Computed values

| Crystal | Symmetry | Case | Theory | Remark | Result |
|---|---|---|---|---|---|
| cubic RhSrAs(001) slab | P213 | 9.7 Å thick | r2SCAN+SOC | - | electron work function 3.39 eV |
| D019 Co3W | P63/mmc | Pt at the Co position (Pt_Co), 1 out of 18 | DFT-PBEsol | - | DOS within ~0.4 eV of EF 0.827 states/eV per atom; spin polarisation of the electronic states near the Fermi level -4.95 %; net magnetic moment of the simulation cell (spin only) 4.414 Bohr magnetons; largest local magnetic moment (spin contribution) 0.360 Bohr magnetons |
| monoclinic TiTa5C5Si | Cm | O at the C position (O_C) (site 4 of 5), 6.67% O doping | DFT-HSE06 | - | DOS within ~0.4 eV of EF 0.291 states/eV per atom |
| Ca2V2O7 | C2/m | - | DFT-HSE06 | - | average volume per atom 14.8 Å³/atom |
| NbRhPtCu | I-4m2 | (100) surface, 7.8 Å film | r2SCAN+D3(BJ)+SOC | doubtful: it includes the strain energy of another functional's geometry | γ_surf 3.18 J/m² |
| hexagonal TiSc2B6(10-10) slab | P6/mmm | 18.5 Å thick | DFT-r2SCAN | - | DOS within ~0.2 eV of EF 0.300 states/eV per atom |
| trigonal Ir2CaO6(11-20) slab | P-31m | 10.5 Å thick | DFT-r2SCAN | - | γ_surf 1.33 J/m² |
| monoclinic Ga6N3P2As | Pm | - | r2SCAN+D3(BJ) | - | DOS within ~0.4 eV of EF 0.026 states/eV per atom |